Simulation summary

RPBE//rev-vdW-DF2 predicts that *NH₃ → *NH₂ + *H on CH₂CHCH₂*-precovered Ir(111), 1.9 CH₂CHCH₂* nm⁻² (slab area 1.03 × 10⁻¹⁴ cm² per cell) (remark: any barrier to entering the layer is left out) has an ETS relative to the gas-phase reactant of 0.84 eV.
r2SCAN+rVV10 gives a 3-atom Al cluster on β-Si₃N₄(101̄0) with 4.5 NH₂ and 4.5 NH per nm² (prior to any reaction with the substrate) (remark: this method missed its lab check; an atom lies within the surface; the flat form isn't level) a heaped or upright minus flat-lying energy difference of 0.17 eV.
r2SCAN+rVV10 on r2SCAN geometries gives an extra W atom in amorphous GeS2 (charge 0, mean over cells' lowest sites) (remark: not checked against measurements; a learned potential made the glass; the guest binds to a flaw of the glass in some cells) an E_sol (ref. bulk W) of -1.15 eV and a formation energy with μ_W set to the energy of an isolated W atom of -9.50 eV.
r2SCAN+rVV10 gives the band of the bend of OH bonded to Si (mixed with the Si-O stretch of OH bonded to Si; the 3rd highest in wavenumber of 3 such; one mode per cell) at the reacting site after the step O-H* + SiMe3(NC4H8) → O-SiMe2(NC4H8)* + CH4 on amorphous SiO₂ with 4.1 OH/nm² (computational cell 1.5 nm² in area) (remark: such values missed their lab check in r2SCAN+rVV10; one small patch, and a learned potential made the glass; the product may have lower forms) a harmonic wavenumber of 1072 cm-1 and a harmonic frequency with H replaced by D of 799 cm-1.
transition-state theory on r2SCAN+rVV10 with PBEsol's prefactor gives a single Mn adatom on Ru(10-10) (remark: this method missed its lab check on barriers; the slab's magnetism may be an artefact; only a scale, as the barrier is under 3 kT) a rate constant k_hop(400 °C) per path, easiest direction of 3.2e+11 s⁻¹.
DFT-r2SCAN gives a C vacancy with added 4 H near the interface of SiO2 on the polar faces of 4H-SiC (3.8 Å into the 4H-SiC from its (0001) silicon-face interface with SiO₂ (interface 1)) (remark: one site in one model; one charge is only metastable; the same calculation in HSE06 missed its lab check) a (+1/0) charge transition level above the VBM of 4H-SiC of -0.69 eV.
r2SCAN+rVV10 gives an O atom (bonded to H and O; donating an H bond to O) of intact adsorbed H2O2 on bare (1̄11) surface of monoclinic HfO₂ (areal coverage of 0.76 per square nanometer) (remark: at best metastable, as a reacted form is lower) an O-H bond distance of 0.99 angstrom, an O–O bond length of 1.45 angstrom, a H···acceptor distance of the hydrogen bond donated to O of 1.76 angstrom and a height above the topmost non-hydrogen atom of the adsorbate-free surface of 1.6 angstrom.
r2SCAN+rVV10//rev-vdW-DF2 gives the reaction SiH2I2* → SiH2I* + I* on Si-terminated IrSi(011) (axes b < a < c) precovered with 5.1 F per nm² (1.57 nm² cell) (remark: the same calculation in rev-vdW-DF2 missed its lab check on clean surfaces' barriers; any barrier to entering the layer is left out) an ETS relative to the gas-phase reactant of -0.45 eV.
DFT-r2SCAN predicts that a freestanding 0.76 nm thick membrane with (111) surface orientation, made of CoSi (space group P2₁3) (12 atomic layers, inequivalent faces, top face Co-terminated and cut 0.71 Å above the next Si layer, with an ordered F overlayer of 3 atoms/nm² on the top face) (remark: magnetic here, unlike the bulk, perhaps spuriously; functionals differ widely on its moments) has a Fermi-level DOS normalized per conductor atom of 0.265 states/(eV atom).
r2SCAN ΔSCF on r2SCAN+rVV10 geometries predicts that an O atom (bonded to C, and to Al of the surface; accepting an H bond from O) of intact adsorbed acetic acid on hydroxylated α-Al₂O₃(11̄02) substrate with 4.1 × 10¹⁴ terminal and 4.1 × 10¹⁴ bridging OH groups per cm² (areal coverage of 0.82 per square nanometer) (remark: not checked against measurements; a bond of the surface opens) has an O 1s core-level shift (CLS) from the line of O bound to C in gas-phase AcOH of -1.72 eV, an O 1s CLS in the initial-state approximation, relative to O bonded to C in isolated AcOH molecules of -0.35 eV and a final-state effect on the O 1s core-electron binding energy shift from O bonded to C in gaseous AcOH of -1.37 eV.
binary-encounter-Bethe (BEB) theory on G0W0 levels//ωB97X-D3(BJ) predicts that gaseous P(O)H (name: hydridooxophosphorus) (remark: not checked against measurements) has an electron-impact ionization rate constant (Maxwellian EEDF, Te = 2 eV) of 1e-16 m³/s, an electron-impact ionization rate constant (Maxwellian EEDF, Te = 3 eV) of 9e-16 m³/s, an electron-impact ionization rate constant (Maxwellian EEDF, Te = 5 eV) of 6.3e-15 m³/s and an electron-impact ionization rate constant (Maxwellian EEDF, Te = 10 eV) of 3.4e-14 m³/s.
DFT-PBEsol gives the band of the symmetric Mo-O stretch of O bonded to Mo (one mode per cell) at the reacting site after the step O-H* + MoO2Cl2 → O-MoO2Cl* + HCl on amorphous InGaZnO₄ with 6.9 OH/nm² (computational cell 1.2 nm² in area) (remark: such values missed their lab check in r2SCAN+rVV10; one small patch, and a learned potential made the glass; the product may have lower forms) a harmonic wavenumber of 978 cm-1.
r2SCAN+rVV10 predicts that a Mo atom (bonded to 2 O and 2 Cl, and to 2 C of the surface) of intact adsorbed MoO2Cl2 on clean diamond(100)-(2×1) surface with symmetric dimers (areal coverage of 0.99 per square nanometer) (remark: partly dissociated, with a bond stretched by over 18%) has a height above the topmost non-hydrogen atom of the adsorbate-free surface of 2.0 angstrom.
DFT-r2SCAN gives the vacancy–F complex (Vac_Si–Fᵢ) in 4H-SiC (4H polytype, charge -2, Cs symmetry, local vibrational mode: the only one, mainly a stretch of C-F) (remark: may lie within the host's longitudinal optical band) a fraction of the mode's kinetic energy on a C atom 1.43 Å from the defect's F atom of 0.60, a fraction of the mode's kinetic energy localized on the defect's F atom of 0.31 and a tilt of the defect F atom's oscillation direction away from the c-axis of 4 deg.
RPBE//r2SCAN+rVV10 gives the reaction Si-H* + Ti(C5Me5)(OMe)3 → Si-Ti(C5Me5)(OMe)2* + MeOH (ligand exchange on a hydrogen-ended surface) on Si(100)-2×1 fully terminated by H–Si–Si–H dimers (simulation box cross-sectional area: 1.18 nm2) (remark: not checked against measurements; the saddle may be that of another motion) a reaction barrier with respect to the adsorbed initial state of 1.32 eV, an ETS relative to the separated reactants of 2.01 eV, a backward activation energy from the adsorbed product complex of -0.28 eV and an effective barrier with desorption included (largest climb from any state to a later one along the reaction path) of 2.29 eV.
DFT-r2SCAN gives an O atom (bonded to 1 In and 2 Ga; 3.96 Å from the defect) at an O vacancy holding one H (charge -1; as H on metal; the missing O was bonded to 1 In, 1 Ga and 2 Zn; nearest metals Zn at 1.8 Å, Zn at 1.9 Å, Ga at 2.1 Å, In at 2.4 Å and In at 3.4 Å) in a-InGaZnO (In:Ga:Zn = 2:3:1) (remark: such values missed their lab check; a learned potential made the glass; metals trap two of the electrons, and in HSE06 such forms are almost never as stable as charge +1) a ¹⁷O quadrupolar coupling constant C_Q of 5.51 MHz and an asymmetry parameter η of the electric field gradient tensor of 0.20.
r2SCAN on HSE06 geometries predicts that the Cl–Nb complex (Cl_O–Nb_Zr) in monoclinic ZrO₂ (space group P2₁/c) (charge -1, spin 1/2, on the O site with 3 Zr at a mean 2.09 Å, about C1 symmetry, nucleus: O with 3 Zr at 2.12 to 2.18 Å and 1 Nb at 2.20 Å, 2.2 Å from the atom with the most spin) has a ¹⁷O quadrupole coupling constant of -0.64 MHz and a net spin within the atom's Voronoi cell of 0.044 electrons.
r2SCAN+rVV10 gives MoCl₅ adsorption on GaN(0001) covered by OH on 0.75 and H₂O on 0.25 of the top Ga atoms (intact molecule, surface coverage 0.95 nm^-2) (remark: the slab has an unscreened polarization field; the surface is metastable, as it has a lower form; at best metastable, as a reacted form is lower in r2SCAN+rVV10; a bond of the surface opens) an E_def(surface) of 3.34 eV, an adsorbate deformation energy of 1.83 eV, an interaction energy between the deformed adsorbate and the deformed surface of -6.97 eV, an adsorption energy contribution from nonlocal vdW correlation of -0.56 eV, a ZPE change on adsorption of 0.04 eV and an ω_max of the adsorbate (harmonic) of 380 cm-1.
HSE06 + transition-state theory with r2SCAN prefactors predicts that an O vacancy in amorphous In-Ga oxide (In:Ga = 1:2) (mean over sites) (remark: a learned potential made the glass; not checked against measurements; leaves out hops that are too fast for the theory, which lowers the mean) has an order of magnitude (log10) of the per-second rate of the vacancy's lowest-barrier move at 100 °C, charge state +2 of 2.5, an order of magnitude (log10) of the per-second rate of the vacancy's lowest-barrier move at 250 °C, charge state +2 of 5.3 and an order of magnitude (log10) of the per-second rate of the vacancy's lowest-barrier move at 400 °C, charge state +2 of 7.0.
DFT-r2SCAN gives V_O with added H near the a-SiO₂/a-InGaZnO₄ interface (3.1 angstroms inside the InGaZnO₄ (amorphous) from interface 2) (remark: one site in one model; shallow levels aren't counted; the passivant doesn't stay bonded at the defect; its depth differs with its charge) an equilibrium trap charge state with EF at Ev of a-InGaZnO₄ of 3 e and an equilibrium charge state at EF = EC in a-InGaZnO₄ of 1 e.
collision theory for hard spheres 5 Å across predicts that the gas-phase oxidative addition IrCp(CO) + HBr → IrHCpBr(CO) (remark: not checked against measurements; no saddle was found, and the real rate may be far lower; needs a change of spin, so may be far slower; another path, which needs no crossing of spins, may set the rate; may be far slower at low pressure) has a log10 of the upper limit to the high-pressure rate constant (cm³ molecule⁻¹ s⁻¹) for the singlet pathway at 100 °C of -9.6, a log10 of the upper limit to the high-pressure rate constant (cm³ molecule⁻¹ s⁻¹) for the singlet pathway at 200 °C of -9.5, a log10 of the upper limit to the high-pressure rate constant (cm³ molecule⁻¹ s⁻¹) for the singlet pathway at 300 °C of -9.5 and a log10 of the upper limit to the high-pressure rate constant (cm³ molecule⁻¹ s⁻¹) for the singlet pathway at 400 °C of -9.4.
rev-vdW-DF2 predicts that HCOOH* on Rh(111) bearing 2.5 pre-adsorbed N,N′-dimethylacetamidinate (Me-amd) ligands per nm² (1.57 nm² cell, Me-amd: N,N'-dimethylacetamidinate) (remark: this method missed its lab check on clean surfaces) has an E_ads (negative if bound) of -0.89 eV.
optB88-vdW//rev-vdW-DF2 gives the CH₃CHCH* → CH₃CCH* + H* step on a θ-CuAl₂(101) slab with mixed Al/Cu termination (remark: not checked against measurements) a reaction energy relative to isolated adsorbed species, without coadsorbate interactions of 0.19 eV.
DFT (LDA) gives a (111) superlattice of rock-salt MgO and CaO (3 and 1 cation planes in turn, stress-free, space group R-3m, pseudocubic axes a ≤ b ≤ c) (remark: the same calculation in PBEsol on the r2SCAN+rVV10 structure missed its lab check) an ε∞ along a of 3.41, a clamped-ion permittivity along the b axis of 3.41 and a high-frequency relative permittivity parallel to the c axis of 3.41.